Simulation summary

Task: estimate the r2SCAN+rVV10 result for tin-doped ZrO₂, orthorhombic, space group Pbcn (No. 60), 18.8% cation-site doping (stress-free, Zr₂₆Sn₆O₆₄ SQS supercell, one configuration) (remark: not checked against measurements).
Answer: calculated electronic band gap (counting any defect levels) 4.5 eV

Task: estimate the harmonic transition-state theory on rev-vdW-DF2 result for the reaction CH2C(C)O* → CHC(C)O* + H* on Mo(110) (remark: this method missed its lab check on barriers).
Answer: 200 °C forward rate constant, log10(k/s⁻¹) 4.0, 300 °C forward rate constant, log10(k/s⁻¹) 5.5, 400 °C forward rate constant, log10(k/s⁻¹) 6.7 and log10 of the reverse reaction rate per site in s⁻¹ at unit coverages and 300 °C 4.9

Q: What does ωB97X-D3(BJ) give for gaseous PMe2(OSiMe3) (name: dimethyl(trimethylsiloxy)phosphine)?
A: The center-to-ligand P-C separation is 1.830 angstrom, the P–O separation is 1.647 angstrom, the angle between two P–C bonds is 99 deg and the angle subtended at P by C and O is 99 deg.

Task: estimate the scalar-relativistic r2SCAN result for a free pair of neutral molybdenum and palladium atoms (lowest state found, a positive value means Pd is the positive end of the dipole).
Answer: net electric dipole at a pair distance of 1.3 Å -0.40 D, net electric dipole at a pair distance of 1.4 Å -0.53 D, net electric dipole at a pair distance of 1.5 Å -0.64 D, net electric dipole at a pair distance of 1.6 Å -1.42 D, net electric dipole at a pair distance of 1.8 Å -1.08 D and net electric dipole at a pair distance of 2 Å -0.90 D

Task: estimate the CCSD(T)//ωB97X-D3(BJ) result for gaseous SiClI2 (name: chlorodiiodosilyl radical).
Answer: adiabatic IP 7.36 eV

Q: What does rev-vdW-DF2 give for ring-closed CH(SiI₂)CHCHCHCH adsorbed on the silicon-terminated (111) face of NiSi₂ (remark: this method missed its lab check)?
A: The E_form using HI, SiH₄, CH₄ and H₂ gases as references is 2.52 eV.

Q: What does PBEsol + Landauer transport give for the fcc Ir(111) / 7 atomic planes of N-terminated WC-type TaN(0001) / fcc Ir(111) junction (written from the bottom layer up, lattice-matched with 16:13:16 surface cells, strains up to 1.8%, close-packed rows misoriented by 14° at the lower interface and 14° at the upper, upper lead a twin of the lower) (remark: the same calculation in r2SCAN missed its lab check on sharp joins of pure metals; an idealized interface)?
A: The resistance-area product is 10.8 fΩ m², the mean probability of electron backscattering at the interface is 95.4 % and the specific Landauer conductance (per unit area) is 0.08820 ×10¹⁵ S/m².

Task: estimate the a collision-limit estimate on ωB97M(2)//PBE0-D3(BJ) with Lindemann falloff result for the gas-phase reaction Al(N(CH3)2)2(iPr-amd) → Al(N(CH3)2)2 + iPr-amd (iPr-amd: N,N'-diisopropylacetamidinate) (remark: not checked against measurements).
Answer: log k upper limit (base 10, k in s⁻¹) at 300 °C and 100 Pa N₂ -24.6

Task: estimate the PBE0-D3(BJ)//ωB97X-D3(BJ) result for gaseous RhI2 (name: rhodium diiodide) (remark: not checked against measurements; probably a little low, as the bonds to iodine come out too short).
Answer: vertical detachment energy (VDE) of the anion 3.41 eV

Q: What does PBE0-D3(BJ)/SMD//B3LYP-D4 give for the aqueous reaction HF + Si(OH)3(NHSiH3) → SiH3(NH2) + SiF(OH)3 (undissociated molecules at 1 mol/L in pure water, no explicit solvent) (remark: checked against only a few measurements; the continuum hydrates HF too weakly)?
A: The reaction Gibbs energy Δ_rG at 25 °C is -68.0 kJ mol⁻¹.

Task: estimate the ωB97M-V/SMD//B3LYP-D4 result for the first transition state in the aqueous oxidation of the Si-Sn bond of SiF3-SnH3 (a cluster model of SiGeSn) by HO2⁻ (3 further explicit waters, etchant at 1 mol/L, multistep oxidation; at this point: Si-O forms and H transfer).
Answer: bond order (Wiberg) of the Si–Sn linkage to the departing fragment 0.90, IAO charge on the central Si atom 1.57 e, IAO atomic charge on the departing Sn atom 0.51 e and Wiberg bond index of the forming Si–O bond 0.07

Q: What does r2SCAN+rVV10//rev-vdW-DF2 give for the reaction Mo(HF)(NH)F5* → Mo(NH)F5* + HF* on Mo/N-terminated β-Mo2N(001) (remark: the same calculation in rev-vdW-DF2 missed its lab check; a bond is so stretched that an adsorbate may be little more than its pieces; may include the slab's own magnetism; only an estimate, as no saddle converged)?
A: The activation energy (E_a) relative to the adsorbed reactant state is 0.09 eV.

Task: estimate the RPBE on r2SCAN+rVV10 geometries result for single Y atom on suspended h-BN monolayer with a tetravacancy centred on one N whose 6 edge atoms are substituted by O (remark: the same calculation in r2SCAN+rVV10 missed its lab check).
Answer: E_bind at the most favourable binding site, free-atom reference, positive when bound 1.02 eV, E_TS (through-sheet penetration, free atom = 0) -0.77 eV, energy change from an adatom on the pristine sheet to the most stable site -1.07 eV and transition-state energy for passing through the sheet, relative to an adatom on the pristine sheet -0.83 eV

Task: estimate the r2SCAN-D4//ωB97X-D3(BJ) result for dissociative electron capture by gaseous XeF₂ to form atomic fluorine and XeF⁻ (a loose cluster of fragments) (remark: not checked against measurements).
Answer: E_th (thermochemical, 0 K) -0.74 eV

Q: What does rev-vdW-DF2 give for cyclo-CH₂CH₂CH₂CH₂CH₂CH₂CH₂CH_ads at the Ir(111) surface?
A: The smallest bond length between C of the adsorbate and Ir of the surface is 2.15 angstrom and the longest C–C bond in the adsorbed species is 1.55 angstrom.

Q: What does ωB97M-V/SMD//B3LYP-D4 give for hydrolysis of the Ga–As bond in the GaAs cluster model GaCl₂(H₂O)-AsH₂ by H2O in aqueous solution (+3 explicit H2O, pure H2O, hydrolysis) (remark: this method missed its lab check; includes the metal's uptake of water; the metal may hold too few waters)?
A: The electronic energy of the reactant complex relative to the isolated reactants is -48.7 kJ mol⁻¹, the electronic energy of the first transition state relative to the separated reactants (H transfer) is 25.3 kJ/mol, the electronic energy of the intermediate relative to the separated reactants (with the bond whole and no new group other than water on the metal) is -4.9 kJ/mol, the electronic energy of the gallium–arsenic bond cleavage transition state (TS2) referenced to the infinitely separated reactants is 6.9 kJ mol⁻¹ and the electronic energy of the post-reactive complex measured from the reactants at infinite separation is -31.4 kJ mol⁻¹.